DFT results

Crystal, Space group, System, Method, Remark, Result
YCu2O4, I41/a, "+3% biaxial strain in the (001) plane, other dimensions held", r2SCAN meta-GGA, -, spin polarization P close to the Fermi level 86.24 %; largest on-site spin moment 0.328 μ_B; elastic strain energy 19.59 meV atom⁻¹; mean in-plane stress σ∥ (positive = tensile) 9.500 GPa
cubic HfCo₂Sn, "Pm3̄m, no. 221", -, WC, -, spin polarization P close to the Fermi level -25.06 %; largest on-site spin moment 0.705 μ_B
Co3Si2, P4/mmm, -, r2SCAN meta-GGA, doubtful, spin polarization P close to the Fermi level -27.23 %
cubic Cs₂KVBr₆, "Fm3̄m, no. 225", at the lattice parameters of Cs₂KVCl₆, MS2, -, spin polarization P close to the Fermi level 100 %; largest on-site spin moment 1.886 μ_B